Calculated properties

## As4Ca2Cu6Li4S13 in I-42m, (211) surface
DFT-r2SCAN results
remark: may be polar
surface energy γ: 0.44 J/m^2

## N2O6Sr in Pa-3, (221) surface
DFT-r2SCAN results
surface energy γ: 0.33 J/m^2

## OsIr2 intermetallic in P3_112, (11-21) surface
r2SCAN+rVV10 results
surface energy γ: 3.21 J/m^2

## BiTa29N50 (bismuth tantalum nitride) in Amm2, (031) surface
DFT-r2SCAN results
surface energy γ: 1.54 J/m^2

## Pr2TiN3 (praseodymium titanium nitride) in C2/c, (11-1) surface
DFT-r2SCAN results
surface energy γ: 1.34 J/m^2

## K2Hg in P63/mmc, (10-11) surface
r2SCAN+rVV10 results
surface energy γ: 0.08 J/m^2

## Ti3Zn2N2 (titanium zinc nitride) in P-3m1, (01-12) surface
DFT-r2SCAN results
surface energy γ: 1.43 J/m^2

## Li4Mo4N16Re3Ta3 in Amm2, (311) surface
DFT-PBEsol results
remark: may be polar
surface energy γ: 2.31 J/m^2

## LiTa3Os4 in I4/mmm, (105) surface
DFT-r2SCAN results
surface energy γ: 3.38 J/m^2

## Heusler AlCo2Ta, (111) surface
DFT-r2SCAN results
surface energy γ: 3.11 J/m^2

## Sr3AsN in Pnma, (001) surface
DFT-r2SCAN results
surface energy γ: 0.70 J/m^2

## CsIXe34 in P-6m2, (0001) surface
r2SCAN+rVV10 results
surface energy γ: 0.12 J/m^2

## RbCuAu4 intermetallic in P-6m2, (21-32) surface
DFT-r2SCAN results
surface energy γ: 0.74 J/m^2

## PdH2TeO6 in P1, (001) surface
r2SCAN+rVV10 results
surface energy γ: 0.40 J/m^2

## ZnGaSnAs3 (zinc gallium tin arsenide) in Imm2, (001) surface
r2SCAN+rVV10 results
remark: may be polar
surface energy γ: 1.43 J/m^2

## AgBi2Te4 (silver bismuth telluride) in R-3m, (0001) surface
r2SCAN+rVV10 results
surface energy γ: 0.19 J/m^2

## CdF23Mg8Na7O in P1, (101) surface
r2SCAN+rVV10 results
surface energy γ: 0.84 J/m^2

## Co2ZnGa4Ge (cobalt zinc gallium germanide) in P2, (010) surface, NM calculation
r2SCAN+rVV10 results
surface energy γ: 1.38 J/m^2

## SnTe3 (tin telluride) in P4/nmm, (110) surface
DFT-r2SCAN results
surface energy γ: 0.15 J/m^2

## ZrCuGe2 in P4/nmm, (101) surface
DFT-r2SCAN results
surface energy γ: 1.66 J/m^2

## AuNa23O36Si12 in P1, (2-10) surface
DFT-r2SCAN results
surface energy γ: 0.46 J/m^2

## half-Heusler CoGeV, (111) surface, NM calculation
DFT-r2SCAN results
surface energy γ: 2.38 J/m^2

## pyrochlore Gd2O7Ru2, (111) surface
DFT-r2SCAN results
remark: may be polar
surface energy γ: 1.24 J/m^2

## NiAl3 intermetallic in Cmcm, (110) surface, NM calculation
DFT-r2SCAN results
surface energy γ: 1.38 J/m^2